Calculated properties

In2SnS (I-42d), +0.75% uniaxial strain along [110] by r2SCAN → strain energy 0.291 meV per atom, longitudinal stress in uniaxial tension (+) or compression (−) 0.398 GPa
Ba2CuO2F (R-3m), +1% biaxial strain in the (0001) plane by r2SCAN+D3(BJ)-ATM → strain energy 0.840 meV per atom, average in-plane stress (tensile positive) 0.620 GPa
orthorhombic zirconium(IV) molybdate, -2% uniaxial strain along [001] by r2SCAN → strain energy 2.167 meV per atom, longitudinal stress in uniaxial tension (+) or compression (−) -1.845 GPa
NaMgBN2 (I-4m2), -2.25% uniaxial strain along [001], other dimensions held by PBEsol → strain energy 2.532 meV per atom, longitudinal stress in uniaxial tension (+) or compression (−) -2.425 GPa
Na2CuAs (Cmcm), +1% uniaxial strain along [001] by r2SCAN → strain energy 0.321 meV per atom, longitudinal stress in uniaxial tension (+) or compression (−) 0.490 GPa
BaCa4Te5 (C2/m), -3% biaxial strain in the (001) plane by PBEsol → strain energy 15.08 meV per atom, average in-plane stress (tensile positive) -2.518 GPa
Zn6S5Te (Cm), +2% uniaxial strain along [010] by Stillinger-Weber (force field) → strain energy 3.218 meV per atom, longitudinal stress in uniaxial tension (+) or compression (−) 2.406 GPa
Cu4SnSiS6 (Cm), -1.2% biaxial strain in the (001) plane by r2SCAN+D3(BJ) → strain energy 2.570 meV per atom, average in-plane stress (tensile positive) -1.893 GPa